Calculated properties

Within r2SCAN meta-GGA, ThCoGe3 (I4mm) is found to have a phonon-limited resistivity at 300 K along the most conductive direction (r2SCAN) of 18.41 μΩ cm, a ρ_max/ρ_min over crystal directions in r2SCAN of 2.96, an electrical resistivity due to phonon scattering at 77 K, calculated with Ziman's formula and the r2SCAN functional of 3.82 μΩ cm, a phonon-limited temperature coefficient of resistivity α (r2SCAN, 300 K) of 0.361 % per K, an electron transport lifetime τtr at 300 K (Drude model, r2SCAN) of 15.3 fs and a Drude plasma frequency calculated with r2SCAN of 3.68 eV. BaAgSn3 (I4mm) was studied in r2SCAN meta-GGA, where its phonon-limited resistivity at 300 K along the most conductive direction (r2SCAN) equals 14.77 μΩ cm, its ρ_max/ρ_min over crystal directions in r2SCAN equals 7.07, its electrical resistivity due to phonon scattering at 77 K, calculated with Ziman's formula and the r2SCAN functional equals 4.52 μΩ cm, its phonon-limited temperature coefficient of resistivity α (r2SCAN, 300 K) equals 0.342 % per K, its electron transport lifetime τtr at 300 K (Drude model, r2SCAN) equals 11.2 fs and its Drude plasma frequency calculated with r2SCAN equals 4.59 eV. AlHTi₃ (Pm-3m) was studied in r2SCAN meta-GGA, where its phonon-limited resistivity at 300 K along the most conductive direction (r2SCAN) equals 74.63 μΩ cm, its ρ_max/ρ_min over crystal directions in r2SCAN equals 1, its electrical resistivity due to phonon scattering at 77 K, calculated with Ziman's formula and the r2SCAN functional equals 8.24 μΩ cm, its phonon-limited temperature coefficient of resistivity α (r2SCAN, 300 K) equals 0.386 % per K, its electron transport lifetime τtr at 300 K (Drude model, r2SCAN) equals 8.5 fs and its Drude plasma frequency calculated with r2SCAN equals 2.79 eV. Within r2SCAN meta-GGA, AuCdSb (F-43m) is found to have a phonon-limited resistivity at 300 K along the most conductive direction (r2SCAN) of 24.03 μΩ cm. Zr3Cu (P4/mmm) was studied in r2SCAN meta-GGA, where its phonon-limited resistivity at 300 K along the most conductive direction (r2SCAN) equals 39.71 μΩ cm, its ρ_max/ρ_min over crystal directions in r2SCAN equals 1.66, its electrical resistivity due to phonon scattering at 77 K, calculated with Ziman's formula and the r2SCAN functional equals 8.67 μΩ cm, its phonon-limited temperature coefficient of resistivity α (r2SCAN, 300 K) equals 0.35 % per K, its electron transport lifetime τtr at 300 K (Drude model, r2SCAN) equals 9.2 fs and its Drude plasma frequency calculated with r2SCAN equals 3.41 eV. Within r2SCAN meta-GGA, TiGeSb (P4/nmm) is found to have a phonon-limited resistivity at 300 K along the most conductive direction (r2SCAN) of 18.94 μΩ cm. Al₄Ca (I4/mmm) was studied in r2SCAN meta-GGA, where its phonon-limited resistivity at 300 K along the most conductive direction (r2SCAN) equals 18.46 μΩ cm, its ρ_max/ρ_min over crystal directions in r2SCAN equals 2.6, its electrical resistivity due to phonon scattering at 77 K, calculated with Ziman's formula and the r2SCAN functional equals 3.90 μΩ cm, its relative temperature coefficient of the electron-phonon resistivity, d(ln ρ)/dT, at 300 K equals 0.36 % per K, its electron transport lifetime τtr at 300 K (Drude model, r2SCAN) equals 9.7 fs and its Drude plasma frequency calculated with r2SCAN equals 4.66 eV. Within r2SCAN meta-GGA, Nb₂OsTc (Fm-3m) is found to have a phonon-limited resistivity at 300 K along the most conductive direction (r2SCAN) of 28.56 μΩ cm, a ρ_max/ρ_min over crystal directions in r2SCAN of 1, an electrical resistivity due to phonon scattering at 77 K, calculated with Ziman's formula and the r2SCAN functional of 4.03 μΩ cm, a phonon-limited temperature coefficient of resistivity α (r2SCAN, 300 K) of 0.37 % per K, an electron mean free time in the Drude model at 300 K of 5.3 fs and a Drude plasma frequency calculated with r2SCAN of 5.68 eV. Ru₂Si₂Th (I4/mmm) was studied in r2SCAN meta-GGA, where its phonon-limited resistivity at 300 K along the most conductive direction (r2SCAN) equals 10.33 μΩ cm, its ρ_max/ρ_min over crystal directions in r2SCAN equals 2.7, its electrical resistivity due to phonon scattering at 77 K, calculated with Ziman's formula and the r2SCAN functional equals 2.80 μΩ cm, its phonon-limited temperature coefficient of resistivity α (r2SCAN, 300 K) equals 0.373 % per K, its electron transport lifetime τtr at 300 K (Drude model, r2SCAN) equals 13.6 fs and its Drude plasma frequency calculated with r2SCAN equals 4.49 eV. Au₁₁K₃Pd₄ (P6/mmm) was studied in r2SCAN meta-GGA, where its phonon-limited resistivity at 300 K along the most conductive direction (r2SCAN) equals 12.06 μΩ cm, its ρ_max/ρ_min over crystal directions in r2SCAN equals 1.24, its electron-phonon resistivity at 77 K in the Ziman approximation equals 3.07 μΩ cm, its phonon-limited temperature coefficient of resistivity α (r2SCAN, 300 K) equals 0.341 % per K, its electron transport lifetime τtr at 300 K (Drude model, r2SCAN) equals 18.1 fs and its Drude plasma frequency calculated with r2SCAN equals 4.42 eV. Co₂NiSi₆ (P-3m1) was studied in r2SCAN meta-GGA, where its phonon-limited resistivity at 300 K along the most conductive direction (r2SCAN) equals 7.39 μΩ cm, its ρ_max/ρ_min over crystal directions in r2SCAN equals 1.33, its electrical resistivity due to phonon scattering at 77 K, calculated with Ziman's formula and the r2SCAN functional equals 0.62 μΩ cm, its relative temperature coefficient of the electron-phonon resistivity, d(ln ρ)/dT, at 300 K equals 0.428 % per K, its electron transport lifetime τtr at 300 K (Drude model, r2SCAN) equals 18.2 fs and its Drude plasma frequency calculated with r2SCAN equals 5.77 eV. HPRuSr (P4/nmm) was studied in r2SCAN meta-GGA, where its phonon-limited resistivity at 300 K along the most conductive direction (r2SCAN) equals 18.73 μΩ cm, its ρ_max/ρ_min over crystal directions in r2SCAN equals 8.84, its electrical resistivity due to phonon scattering at 77 K, calculated with Ziman's formula and the r2SCAN functional equals 3.12 μΩ cm, its relative temperature coefficient of the electron-phonon resistivity, d(ln ρ)/dT, at 300 K equals 0.40 % per K, its electron transport lifetime τtr at 300 K (Drude model, r2SCAN) equals 26.1 fs and its Drude plasma frequency calculated with r2SCAN equals 2.66 eV.